First-principles data

| compound | space group | system | theory | ionization energy [eV] |
|---|---|---|---|---|
| PdN2O6 | - | 2D form | LDA | 7.23 |
| CuRuBr6 | #12 | 2D form, 2L | r²SCAN+D3(BJ) | 6.48 |
| CdHgZnSe3 | Cm | (010) surface, 4.2 Å film | HSE06 | 6.15 |
| SrO | #194 | (10-11) face, t_film = 9.0 Å | r2SCAN | 4.58 |